Calculated properties

Calculations on a neutral Mo-on-Se antisite (site 2 of 5) in a sheet of NbMo4SSe9 (30-atom cell) with GFN1-xTB (tight binding) yield a density of states within about 0.4 eV of the Fermi level of 0.230 states/eV per atom.
With HSE06, we obtain for HfO9Sr3V2 in P-3m1, no. 164 a density of states within about 0.4 eV of the Fermi level of 0.003 states/eV per atom and a largest spin moment on one atom of 0.850 μB.
With PBEsol, we obtain for Co2Ir3Mo in P-1, no. 2 a density of states within about 0.4 eV of the Fermi level of 1.083 states/eV per atom, a spin polarisation near the Fermi level of -18.31 %, a shear modulus (Hill average) of 166.4 GPa, a Young's modulus (Hill average) of 423.6 GPa, a largest spin moment on one atom of 0.991 μB and a Poisson's ratio (Hill average) of 0.273.
With HSE06, we obtain for LaNiP2V in I-4m2, no. 119 a density of states within about 0.4 eV of the Fermi level of 0.205 states/eV per atom, a spin polarisation near the Fermi level of 67.07 % and a largest spin moment on one atom of 1.832 μB.